First-principles data

According to HISS, ordered Mg1.5Zn0.5OS (#25) (remark: doubtful: the cell and its end members may not have kept one structure) has a ΔE_mix vs. Pmmn Mg2OS and Pmmn Zn2OS of -31.96 meV/atom.